Computed values

## BaYCuS3 [Cmcm]
r²SCAN results
heat of formation: -2.0 eV per atom

## Y4In2O [P2_1/m]
r²SCAN results
heat of formation: -1.3 eV per atom

## Na3Cu2GaO6 [C2/m]
r²SCAN results
heat of formation: -1.4 eV per atom

## half-Heusler HoPtSb
r²SCAN results
heat of formation: -1.4 eV per atom

## Mn2Ge [Fmmm]
r²SCAN results
heat of formation: -0.1 eV per atom

## Pr2PdAs2 [P6_3/mmc]
r²SCAN results
heat of formation: -1.5 eV per atom

## Ba2NbO4 [I4/mmm]
GGA-PBEsol results
heat of formation: -2.9 eV per atom

## BaGa2O4 [P6_3]
r2SCANh results
heat of formation: -2.5 eV per atom